Computed values

alpha-quartz SiO2 (P3221), Ga on Si's site next to interstitial H, charge +1, spin 1/2, about C1 symmetry, nucleus: O with 1 Si at 1.60 Å and 1 Ga at 1.74 Å, 3.01 Å from the atom with the most spin by HSE06 (remark: HSE06, which gave the structure, may spread the hole too far) -> principal component of A(¹⁷O) with the smallest absolute value 8.16 MHz, ¹⁷O A-tensor eigenvalue of intermediate magnitude 8.37 MHz, ¹⁷O HFC principal value Aii (greatest in magnitude) -17.6 MHz, core contribution to the ¹⁷O Fermi contact term 7.12 MHz
wurtzite GaN (P6_3mc), cadmium dopant on a gallium site adjacent to a nitrogen monovacancy (Cd(Ga)–V(N)), spin magnetic moments of 1 and 0 μB in charge states +1 and 0, respectively by DD-r2SCAN (remark: one charge is never the lowest (negative U)) -> total mass-weighted distortion ΔQ (+1/0) 3.55 amu^½ Å, maximum atomic displacement between charge states +1 and 0 0.21 Å
gaseous TiOCl, name: chlorooxotitanium by binary-encounter-Bethe (BEB) theory on Hartree-Fock orbitals with an ωB97M-V threshold (remark: not checked against measurements; its ionization threshold is unsure; Hartree-Fock's electronic state may differ from DFT's) -> electron-impact total ionization cross section (TICS) at 70 eV 8.21 Å², electron-impact total ionization cross section (TICS) at 100 eV 8.12 Å², electron-impact total ionization cross section (TICS) at 200 eV 6.64 Å², electron-impact total ionization cross section (TICS) at 500 eV 4.01 Å², electron-impact total ionization cross section (TICS) at 1000 eV 2.46 Å²
bilayer of H-WSTe (Te-W-S from the bottom) on MoSe2 in AbA BcB stacking, stacking notation starts at the bottom, capitals mark anions, common in-plane lattice imposed on the layers by rev-vdW-DF2 (remark: not checked against measurements; sensitive to the choice of valence shells) -> d_int (distance between the layers' facing atomic planes) 3.391 Å
w-AlN:B with B at 4.17% of cation sites, (0001) film, εxx = εyy = +1%, single SQS cell (Al46B2N48) by r2SCAN+rVV10 -> mean qB(Al) 2.50 e, mean qB(B) 2.18 e, mean qB(N) -2.48 e
Si(GeH3)3-GeH3 + HO2⁻ reaction in aqueous solution (Si–Ge bond oxidation, SiGe cluster model), reactants plus 3 explicit H2O, etchant conc. 1 M, multistep oxidative route by ωB97M-V/SMD//B3LYP-D4 (remark: this method missed its lab check) -> free energy of the pre-reaction complex with respect to the isolated reactants at 25 °C 16.6 kJ mol⁻¹, Gibbs free energy of the first transition state (Si-O bond formation) relative to the separated reactants at 25 °C 40.2 kJ mol⁻¹, G(adduct intermediate) − G(separated reactants) at 25 °C 22.9 kJ mol⁻¹, Gibbs free energy change from the free reactants to the second transition state (Ge–O bond forms as the Si–Ge and O–O bonds break) at 25 °C 71.1 kJ mol⁻¹, ΔG(separated reactants → product complex) at 25 °C -398.5 kJ mol⁻¹
cubic TaC (Fm-3m), random distribution of B on the C sublattice, concentration 6% on the carbon sublattice, 2.9 per 100 sites overall by r2SCAN on PBEsol geometries -> approximate Ta share of the projected DOS at the Fermi level 85 %, approximate C share of the projected DOS at the Fermi level 14 %, approximate B share of the projected DOS at the Fermi level 1 %
cubic Nb (Im-3m), (6 5 -1) face, off-cut from (110), not reconstructed by PBEsol (remark: not checked against measurements) -> γ_surf 2.4 J m⁻²
β-Ga2O3 (C2/m), C on O's site, charge +1, spin 1/2, on the O site with 3 Ga at a mean 1.87 Å, about Cs symmetry, nucleus: O with 3 Ga at 1.84 to 1.96 Å, 3.2 Å from the atom with the most spin, mean of 2 alike by r2SCAN on HSE06 geometries (remark: this charge is never the stable one) -> nuclear quadrupole coupling constant of ¹⁷O 5.17 MHz, N↑ − N↓ in the atom's Voronoi cell 0.027 electrons
an extra W atom in amorphous Ni60Nb40, relaxed from the largest voids, mean over sites by r2SCAN (remark: a learned potential made the glass) -> atoms-in-molecules (AIM) charge on W at the saddle of the easiest diffusion jump 0.10 e, atoms-in-molecules (AIM) volume of W at the saddle of the easiest diffusion jump 16.7 Å^3, magnetic moment of W at the saddle point of the lowest-barrier hop 0.0 μB, minimum W–neighbour separation at the saddle point of the most facile hop 2.39 Å
reaction Al(CH3)3Cl* + Cu* → Al(CH3)2Cl* + Cu(CH3)* on Cu(111) by RPBE//rev-vdW-DF2 (remark: this method puts whole depositions too far uphill) -> energy of reaction with all species adsorbed separately -0.54 eV
monoclinic P21/c HfO2 with 3.12% cation-site Sr doping and 1.56% of O sites vacant for charge compensation, Hf31SrO63 SQS supercell, one configuration, matched to the polar phase's (111) plane at -2% biaxial strain, own lowest-energy orientation by r2SCAN+rVV10 (remark: not checked against measurements; the monoclinic phase is strongly distorted) -> mean strain-clamped static permittivity, electronic plus ionic 22.0, εr,⊥ (static, clamped), long axis ~55° and twofold axis ~55° to the film's normal, normal within its acute angle 21.9, mean electronic dielectric constant 4.53, lowest principal static dielectric constant at constant strain 16.0, intermediate principal static dielectric constant at constant strain 21.8, ε_max^S (static, largest principal value) 28.4